Q: What does GGA-PBE give for a neutral Bi vacancy (site 1 of 3) in PtBi₂ in No. 157 (27-atom cell, Pt-rich)?
A: The formation energy is 0.70 eV.

Q: What does PET-OMAD-S (machine-learned potential) give for a Sb dopant on a Se site (next to 2 Ge and 1 Sn) in ordered Sn₀.₅Ge₀.₅Se₂ in No. 10 (1 in 16) (remark: doubtful: it includes the strain energy of another functional's geometry)?
A: The energy of substitution is 0.41 eV.

Q: What does GGA-PBEsol give for an ultrathin sheet of Al₃BN₄?
A: The ionization potential (IP) is 5.44 eV.

Q: What does WC give for CoPd₂Ni₃ in No. 38?
A: The magnetic moment per atom is 0.77 μB/atom.